Calculated properties

GGA-PBE run on CdI₂, two-dimensional crystal finished: ionization potential = 6.41 eV
HSE run on Mo2Se2STe, sheet (remark: doubtful) finished: ionization potential = 5.29 eV
GGA-PBE run on Ga₃Te₂Se, two-dimensional crystal, +1.5% in-plane biaxial strain (remark: doubtful) finished: ionization potential = 5.32 eV
GGA-PBE run on WSe2, sheet, on the lattice of WS2 finished: ionization potential = 4.95 eV
r²SCAN run on PbSiCS, two-dimensional crystal (remark: doubtful) finished: ionization potential = 4.54 eV
HSEsol run on HfS₂, two-dimensional crystal, at the lattice parameters of TiS₂ finished: ionization potential = 6.32 eV
GGA-PBEsol run on InSbTe₃, two-dimensional crystal, -2% in-plane biaxial strain (remark: doubtful) finished: ionization potential = 4.65 eV
r²SCAN run on GeBiSbTe₄, two-dimensional crystal (remark: doubtful) finished: ionization potential = 5.15 eV
GGA-PBEsol run on Bi₂Sb₂SeTe₅, two-dimensional crystal finished: ionization potential = 5.17 eV
HSE06@PBE run on Mo₂SSe₃, two-dimensional crystal, uniaxial ε = +3.2% along the shortest lattice translation (remark: doubtful) finished: ionization potential = 5.43 eV
HSE06@PBE run on Sb2S3, sheet finished: ionization potential = 5.84 eV
SCAN run on WS₂, two-dimensional crystal finished: ionization potential = 5.93 eV
DFT-LDA run on SnSe, two-dimensional crystal, +2% in-plane biaxial strain (remark: doubtful: the k-points may have missed a band edge, or a crossing of bands) finished: ionization potential = 4.77 eV
r²SCAN+D3(BJ) run on BAs, sheet finished: ionization potential = 5.08 eV
HSEsol run on HSnPS₃, two-dimensional crystal finished: ionization potential = 6.29 eV
rSCAN run on MgCl₂, two-dimensional crystal finished: ionization potential = 8.69 eV
r²SCAN+D3(BJ) run on Ga₄SeS₃, two-dimensional crystal, uniaxial strain εyy = +0.8%, y in-plane and ⊥ shortest lattice vector (remark: doubtful) finished: ionization potential = 6.41 eV
GGA-PBE run on Hf3TiS8, sheet, -1% biaxial strain in its plane finished: ionization potential = 6.05 eV
r²SCAN run on SnO, two-dimensional crystal, uniaxial strain of +4.8% parallel to the shortest primitive vector, no Poisson relaxation finished: ionization potential = 5.53 eV
GGA-PBEsol run on GeSe, two-dimensional crystal (remark: doubtful) finished: ionization potential = 5.99 eV
GGA-PBEsol run on InSb₃Se₆, two-dimensional crystal (remark: doubtful) finished: ionization potential = 5.24 eV
r²SCAN run on GeSb₂Se₄, two-dimensional crystal, uniaxial strain εyy = +2%, y in-plane and ⊥ shortest lattice vector (remark: doubtful) finished: ionization potential = 4.96 eV
GGA-PBEsol run on HfZrS4, sheet, +1% biaxial strain in its plane finished: ionization potential = 6.41 eV
r²SCAN run on SnTiZrSe₆, two-dimensional crystal, +2.4% in-plane biaxial strain finished: ionization potential = 6.22 eV
GGA-PBE run on Mo₂SeTe₃, two-dimensional crystal, uniaxial strain of +1% parallel to the shortest primitive vector, no Poisson relaxation (remark: doubtful) finished: ionization potential = 5.13 eV
HSE run on Zr2P2ClBr, sheet, +1% biaxial strain in its plane (remark: doubtful: the step to a band edge, which was taken from another method's bands, may not hold here) finished: ionization potential = 4.44 eV
HSE06@PBE run on ZrSSe, two-dimensional crystal (remark: doubtful) finished: ionization potential = 6.19 eV
SCAN run on Mn₂AsPS₆, two-dimensional crystal (remark: doubtful) finished: ionization potential = 5.62 eV
r²SCAN run on InGaSSe, sheet, +1.2% uniaxial strain in its plane, at right angles to a shortest lattice vector finished: ionization potential = 6.29 eV
HSE run on Sc₂CdSe₄, two-dimensional crystal, at the lattice parameters of MgSc₂Se₄ finished: ionization potential = 5.78 eV
GGA-PBEsol run on MoSSe, sheet, +2% biaxial strain in its plane (remark: doubtful) finished: ionization potential = 5.26 eV
r²SCAN run on SbOBr, sheet finished: ionization potential = 6.86 eV